Simulation summary

compound & symmetry & theory & result \\
\hline
Ti6MoIr & I4/mmm & DFT-r2SCAN & ΔE_f -0.30 eV per atom \\
H6Si2O & P21 & DFT-HSE06 & calculated band-gap energy 6.40 eV \\
Rh4Pt2Al7 & R-3m & DFT-PBE & density ρ 8.69 g/cc; energy relative to competing phases -1 meV atom⁻¹; cohesive energy E_c 5.50 eV per atom; density of states at the Fermi energy 0.30 per eV per atom \\
CdZn2V6O12 & C2/c & r2SCAN+U & ΔE_f -2.29 eV per atom \\
HgSnF6 & R-3 & DFT-HSE06 & calculated smallest direct gap 4.45 eV \\
Mn3Co4Ga & P4/mmm & DFT-r2SCAN & density ρ 8.54 g/cc; cohesive energy E_c 4.09 eV per atom; density of states at the Fermi energy 0.67 per eV per atom \\
spinel CaCr2O4 & - & r2SCAN+rVV10 & calculated band-gap energy 2.63 eV \\
rock-salt EuTe & Fm-3m & r2SCAN+U, with Eu²⁺ and U = 5 eV & bottom of the unoccupied 4f states (r2SCAN+U) 9.2 eV; r2SCAN+U energy of the highest occupied 4f state -1.1 eV \\